{"compound": "ordered Ta0.5Nb0.5N", "space_group": "Imm2", "system": "(100)-oriented surface, film 5.9 angstroms in thickness", "method": "GGA-PBEsol", "surface energy per unit area [J/m2]": 3.3}